Computed values

With CCSD(T)//ωB97X-D3(BJ), we obtain for the gas-phase conversion of MoCl5 to Mo(SiHCl2)Cl4 via silylation by SiH2Cl2 with release of HCl (remark: not checked against measurements) an enthalpy change from reactants to products at 298 K of 29.3 kJ mol⁻¹.
With PBE0-D3(BJ), we obtain for the gas-phase reaction Al(hfac)Cl2 → Al(hfac)Cl + Cl (hfac: hexafluoroacetylacetonate) (remark: not checked against measurements) a molar enthalpy of reaction at 298 K of 432.0 kJ mol⁻¹ and a reaction entropy at 298 K and 1 bar of 132 J/(mol K).